First-principles data

La8Sb3Te4Se in R-3m; r2SCAN+rVV10; theoretical band gap: 0.00 eV
IrYbSb in Pnma, orthorhombic; r²SCAN; formation energy: -0.87 eV/atom
CaCo3C4O12 in P1, triclinic; r2SCAN+U; bulk modulus: 120 GPa
Pt4ZrSc3 in I4/mmm, tetragonal; r²SCAN; unscreened plasma energy of free electrons: 6.34 eV; least unscreened plasma energy over polarisations: 6.08 eV; lowest plasmon: 2.58 eV; width of clear window above plasmon: 0.00 eV; plasmonic quality −ε1/ε2 at 633 nm: 0.77; sunlight absorbed by an opaque piece: 36 %
Ag4SeF3 in I4/mmm, tetragonal; r²SCAN; states at the Fermi level: 0.50 per eV per atom
Zr4HfSc3 in Pmm2, orthorhombic; r²SCAN; formation energy: 0.05 eV/atom
C8H7CdFO6 in P-1, triclinic; r2SCAN + SOC; valence spin splitting: 0.00 meV; valence spin splitting coefficient α: 0.00 eV Å; conduction spin splitting: 0.00 meV; conduction spin splitting coefficient α: 0.00 eV Å
La7Pt5 in C2/m; r²SCAN; elastic constant (C44): 4.8 GPa; elastic constant (C55): 15.0 GPa; elastic constant (C66): 25.6 GPa; elastic constant (C15): -1.7 GPa; elastic constant (C25): 2.2 GPa; elastic constant (C35): 4.6 GPa
GaLi3K2O4 in P2_1/c, monoclinic; r²SCAN; electron mass (at 28° from [101]): 0.47 m_e; electron mass (along b): 0.50 m_e; electron mass (at 10° from [10−1]): 0.54 m_e
AgNi(CO3)2 in C2/c; r2SCAN+U shifted to the HSE06 gap; theoretical onset above band gap: 0.08 eV; onset of direct absorption at 10 per μm: 1.85 eV; direct absorption at 589 nm: 15 per μm; efficiency of an ideal solar cell 0.5 μm thick by direct absorption: 25.2 %
VF5 in Pnma, orthorhombic; r2SCAN+rVV10 shifted to the HSE06 gap; refractive index at long wavelengths: 1.71; electronic permittivity: 2.93; refractive index at 589 nm: 1.75; birefringence at long wavelengths: 0.133; birefringence at 589 nm: 0.147; Abbe number: 24
In3Pt2Y2 in C2/m, monoclinic; r²SCAN; mean Bader charge (Y): 1.72 e; mean Bader charge (Pt): -1.75 e; mean Bader charge (In): 0.03 e
Fe3Mn3Ge2 in P-6m2, hexagonal; r²SCAN; nearest neighbours (Fe–Fe): 2.54 Å; nearest neighbours (Mn–Mn): 2.62 Å; nearest neighbours (Fe–Ge): 2.63 Å; nearest neighbours (Mn–Ge): 2.63 Å
Bi3B6O14 in P1, triclinic; r²SCAN; mean Bader charge (Bi): 2.11 e; mean Bader charge (B): 2.43 e; mean Bader charge (O): -1.49 e
Pa2PI2 in P-3m1; r2SCAN+rVV10; states at the Fermi level: 0.58 per eV per atom
Au2PtPdBa6 in R3, rhombohedral; r²SCAN; mean Bader charge (Ba): 1.06 e; mean Bader charge (Pd): -1.61 e; mean Bader charge (Pt): -1.80 e; mean Bader charge (Au): -1.49 e
AlZn2AgSe4 in I-42m, tetragonal; r²SCAN; bulk over shear modulus: 2.62; longitudinal sound speed: 4.31 km/s; transverse sound speed: 2.17 km/s; mean sound speed: 2.43 km/s; Debye temperature: 252 K; minimum lattice thermal conductivity: 0.58 W/(m K)
CoFeLaP2 in I-4m2, tetragonal; r²SCAN; volume: 15.8 Å³/atom
ε-Mg2PO5H; r²SCAN; electron mass (along a): 0.47 m_e; electron mass (along b): 0.49 m_e; electron mass (along c): 0.51 m_e
AcLiOS in P4/nmm, tetragonal; r²SCAN; mean Bader charge (Li): 0.87 e; mean Bader charge (Ac): 2.19 e; mean Bader charge (O): -1.44 e; mean Bader charge (S): -1.63 e
Rb3DyHo2S6 in C2/m; HSE (remark: 4f levels left out); theoretical least direct gap: 3.63 eV
NiMgCaGe2 in I-4m2, tetragonal; r²SCAN; states at the Fermi level per eV per atom of its element (Ca 3d): 0.24; states at the Fermi level per eV per atom of its element (Ni 3d): 0.74; states at the Fermi level per eV per atom of its element (Ge 4s): 0.023; states at the Fermi level per eV per atom of its element (Ge 4p): 0.37
AlGaMo in P-1, triclinic; r²SCAN; absorption of a small sphere in water (400 to 700 nm): 10 μm²/μm³; absorption of a small sphere in water (700 to 1350 nm): 3.8 μm²/μm³
Ta3S5 in P1, triclinic; r²SCAN; elastic constant (C44): 74.5 GPa; elastic constant (C55): 68.2 GPa; elastic constant (C66): 72.0 GPa; elastic constant (C14): -0.3 GPa; elastic constant (C15): 17.5 GPa; elastic constant (C16): -12.9 GPa
Mn4Sr3Ge4 in I-43m, cubic; r²SCAN; nearest neighbours (Mn–Ge): 2.52 Å; nearest neighbours (Sr–Ge): 3.25 Å
CuCa2N2 in I4/mmm, tetragonal; r²SCAN; volume: 15.4 Å³/atom
Eu2GeI6 in P-31m; r2SCAN+rVV10; energy above hull: 18 meV/atom; cohesive energy: 3.27 eV/atom; density: 5.11 g/cm³; formation energy with spin-orbit coupling: -1.303 eV/atom
In2CuSbO6 in R3, rhombohedral; r²SCAN; field gradient Vzz (Cu): 12.0 ×10²¹ V/m²; field gradient's asymmetry (Cu): 0.00; quadrupole coupling size (Cu): 63.6 MHz; highest NQR line (Cu): 31.8 MHz; field gradient Vzz (Sb): 2.70 ×10²¹ V/m²; field gradient's asymmetry (Sb): 0.00
PdCu2Zn in P4/mmm; r²SCAN; interband ε2 (3 eV): 8.3; interband ε2 (5 eV): 5.9
Os2Ba5O9Br2 in P6_3/mmc, hexagonal; r²SCAN; magnetic moment: 0.00 μB/atom
Zn3Rh4Ge in I4/mmm, tetragonal; r²SCAN; formation energy: -0.55 eV/atom
USrCsBr6 in P-31c, trigonal; r2SCAN+U; magnetisation: 0.085 T